We ran r²SCAN+U on Al1 Co1 Ga1 O4 (P4₁22) and found that its average Bader charge of Co is 1.38 e, its average Bader charge of Ga is 2.01 e, its average Bader charge of Al is 2.56 e and its average Bader charge of O is -1.49 e. We ran r²SCAN on Ru1 Ti2 V2 (I4/mmm) and found that its main component V_zz of the EFG tensor at Ti is 0.58 ×10²¹ V/m², its asymmetry parameter of the electric field gradient at Ti is 0.43, its unsigned quadrupole coupling constant (QCC) of Ti is 3.49 MHz, its maximum titanium nuclear quadrupole resonance (NQR) frequency is 0.734 MHz, its main component V_zz of the EFG tensor at V is 1.89 ×10²¹ V/m² and its asymmetry parameter of the electric field gradient at V is 0.60. We ran r²SCAN+rVV10 on As1 Cs5 P4 Se12 (P4₂/m) and found that its nearest-neighbour P–Se distance is 2.13 Å, its nearest-neighbour As–Se distance is 2.68 Å and its nearest-neighbour Cs–Se distance is 3.62 Å. We ran r²SCAN on Ag1 Pd1 Y4 (F4̄3m) and found that its average Bader charge of Y is 1.17 e, its average Bader charge of Pd is -2.53 e and its average Bader charge of Ag is -1.73 e. We ran r²SCAN on As4 Hf1 Y3 (Cmmm) and found that its Drude plasma frequency is 4.00 eV, its root mean square (RMS) electron velocity on the Fermi surface is 8.15 ×10⁵ m/s, its λ × ρ_0 is 25.3 ×10⁻¹⁶ Ω m², its smallest intraband plasma frequency is 3.94 eV, its maximum plasma frequency is 4.07 eV and its resistivity scaling figure of merit ρλ for the best axis is 24.6 ×10⁻¹⁶ Ω m². When Ba3Rh2Sn3 (Cmcm) is calculated with r²SCAN, the σ_abs/V for a small spherical nanoparticle in water at λ = 400–700 nm is 25 μm²/μm³ and the σ_abs/V for a small spherical nanoparticle in water at λ = 700–1350 nm is 8.2 μm²/μm³. We ran r²SCAN+rVV10 on Rb8Au3OBr3 (R-3m) and found that its number of electrons in occupied 4p states per Br atom is 5.8 and its centroid of the occupied Br 4p PDOS (E_VBM = 0) is -2.97 eV. We ran r²SCAN on Cu2 Rb1 S4 V1 (Ama2) and found that its nearest-neighbour V–S distance is 2.15 Å, its nearest-neighbour Cu–S distance is 2.28 Å and its nearest-neighbour Rb–S distance is 3.40 Å. When K2 Pu2 S6 U1 (C2/m) is calculated with r²SCAN+rVV10, the average volume per atom is 28.9 A^3/atom. We ran HSE on La2 Mg1 Mn1 O8 Sr2 (P4/mmm) and found that its computed band gap is 1.58 eV. We ran r²SCAN on Am3 Na1 O14 Sb2 Ti2 (C2/m) and found that its ΔH_f is -2.77 eV/atom. We ran r²SCAN+rVV10 on Ag1 Au1 Sb4 (P2/m) and found that its maximum ρλ over the transport axes is 12.3 ×10⁻¹⁶ Ω m².